Simulation summary

| Formula | Space group | Case | Theory | Remark | Result |
|---|---|---|---|---|---|
| NbVO4 | I41md | on the lattice of TiVO4 | DFT-PBEsol | - | ⟨d$_{NN}$⟩ 1.908 Å; average Nb-site bond length (6 nearest neighbors) 1.964 Å |
| Pb4SSe2Te | Pmm2 | -4.5% biaxial strain in the (001) plane, other dimensions held | rev-vdW-DF2 | - | ⟨d$_{NN}$⟩ 2.955 Å; shortest Pb–X distance (X in the first shell) 2.881 Å; first-shell Pb bond distance (max.) 3.393 Å |
| SnWO5 | Pm | +4.5% shear strain between [001] and [010] | DFT-PBEsol | doubtful: the cells may differ in a second way, such as a distortion that only some of them made, so their differences needn't come from the stated change | ⟨d$_{NN}$⟩ 1.886 Å |
| HfTiCN | R3m | on the lattice of HfZrCN | DFT-PBEsol | - | ⟨d$_{NN}$⟩ 2.274 Å; average Ti-site bond length (6 nearest neighbors) 2.272 Å |
| BiSbS$_{3}$ | - | 2D form, in the unit cell of BiSbSe$_{3}$ | DFT-PBE | - | ⟨d$_{NN}$⟩ 2.786 Å; separation of the outermost nuclei along the surface normal 6.331 Å; mean first-shell distance at the S site 2.866 Å |
| InSc$_{2}$N$_{3}$ | #139 | in the unit cell of YSc$_{2}$N$_{3}$ | DFT-PBE | - | ⟨d$_{NN}$⟩ 2.260 Å; average In-site bond length (6 nearest neighbors) 2.358 Å |
| Na$_{2}$MgGeO$_{4}$ | #12 | +3% (001) biaxial strain, out-of-plane dimension fixed | DFT-PBEsol | - | ⟨d$_{NN}$⟩ 2.057 Å; shortest Ge–X distance (X in the first shell) 1.881 Å; first-shell Ge bond distance (max.) 2.034 Å |
| AlIn$_{2}$GaO$_{6}$ | #146 | in the unit cell of ScIn$_{2}$GaO$_{6}$ | DFT-PBE | - | ⟨d$_{NN}$⟩ 2.046 Å; average Al-site bond length (6 nearest neighbors) 2.016 Å |
| Bi$_{2}$RuFeO$_{6}$ | #146 | +2% (0001) biaxial strain, out-of-plane dimension fixed | DFT-PBEsol | - | ⟨d$_{NN}$⟩ 2.089 Å; shortest Ru–X distance (X in the first shell) 2.043 Å; first-shell Ru bond distance (max.) 2.044 Å |
| InVO4 | I41/amd | on the lattice of LuVO4 | DFT-PBEsol | - | ⟨d$_{NN}$⟩ 1.802 Å; average In-site bond length (8 nearest neighbors) 2.326 Å |
| Mg$_{2}$SnSiO$_{6}$ | #146 | +3% (0001) biaxial strain, out-of-plane dimension fixed | DFT-PBE | - | ⟨d$_{NN}$⟩ 1.931 Å; shortest O–X distance (X in the first shell) 1.820 Å; first-shell O bond distance (max.) 2.200 Å |
| rock salt indium(III) nitride | - | uniaxially strained by +1.5% along [001], zero transverse strain | DFT (r2SCAN) | - | ⟨d$_{NN}$⟩ 2.331 Å; shortest N–X distance (X in the first shell) 2.331 Å; first-shell N bond distance (max.) 2.366 Å |
| Fe3O5 | Amm2 | +1.5% shear strain between [010] and [100] | DFT-PBE | - | ⟨d$_{NN}$⟩ 1.882 Å; shortest O–X distance (X in the first shell) 1.822 Å; first-shell O bond distance (max.) 2.115 Å |
| NaLaTi2O6 | P4/mmm | +1.12% shear strain between [110] and [001] | DFT-PBEsol | - | ⟨d$_{NN}$⟩ 2.075 Å; shortest O–X distance (X in the first shell) 1.879 Å; first-shell O bond distance (max.) 2.017 Å |
| BiF3 | P63/mmc | - | DFT-PBEsol | doubtful | ⟨d$_{NN}$⟩ 2.347 Å; shortest Bi nearest-neighbor distance 2.347 Å |
| AuAlSe$_{2}$ | - | 2D form, under an in-plane biaxial strain of +3% | DFT-PBE | - | ⟨d$_{NN}$⟩ 2.459 Å; separation of the outermost nuclei along the surface normal 3.142 Å; shortest Au–X distance (X in the first shell) 2.562 Å; first-shell Au bond distance (max.) 2.703 Å |
| YIn$_{5}$N$_{6}$ | #10 | in the unit cell of YSc$_{5}$N$_{6}$ | DFT-PBEsol | - | ⟨d$_{NN}$⟩ 2.249 Å; average In-site bond length (6 nearest neighbors) 2.265 Å |
| LaAgSTe | #14 | +1.6% (010) biaxial strain, out-of-plane dimension fixed | DFT-PBE | - | ⟨d$_{NN}$⟩ 2.712 Å; shortest La–X distance (X in the first shell) 2.974 Å; first-shell La bond distance (max.) 3.031 Å |
| HfZrVS6 | P3m1 | on the lattice of HfZrVSe6 | PBE+D3(BJ) | - | ⟨d$_{NN}$⟩ 2.517 Å; average S-site bond length (3 nearest neighbors) 2.517 Å |
| SrPb$_{3}$ | #221 | -3% (001) biaxial strain, out-of-plane dimension fixed | DFT (r2SCAN) | - | ⟨d$_{NN}$⟩ 3.435 Å; shortest Pb–X distance (X in the first shell) 3.435 Å; first-shell Pb bond distance (max.) 3.489 Å |
| MnGeS$_{2}$ | #12 | in the unit cell of MnSnS$_{2}$ | DFT-PBE | - | ⟨d$_{NN}$⟩ 2.715 Å; average Ge-site bond length (6 nearest neighbors) 2.825 Å |
| Cs2TiF6 | P-3m1 | on the lattice of Tl2TiF6 | DFT-PBE | - | ⟨d$_{NN}$⟩ 2.145 Å; average Cs-site bond length (12 nearest neighbors) 3.105 Å |
| BTiN2Cl | I-4m2 | on the lattice of BZrN2Cl | DFT-PBEsol | - | ⟨d$_{NN}$⟩ 1.806 Å; average Ti-site bond length (4 nearest neighbors) 2.127 Å |
| Be$_{2}$ZnF$_{6}$ | #21 | +2.4% (001) biaxial strain, out-of-plane dimension fixed | DFT (r2SCAN) | - | ⟨d$_{NN}$⟩ 1.596 Å; shortest Be–X distance (X in the first shell) 1.554 Å; first-shell Be bond distance (max.) 1.567 Å |